DFT results

At the r2SCAN meta-GGA level, Ta solute at the fcc Rh Σ3 (111)[1-10] STGB (coherent twin) (substitutional (Rh replaced), solute loading 3.2 atoms per nm²) shows a shortest tantalum-rhodium distance of 2.68 Å, a Bader partial charge on the Ta solute of 1.61 e and a segregation-induced normal expansion of the grain boundary, relative to the undecorated boundary of 0.05 Å.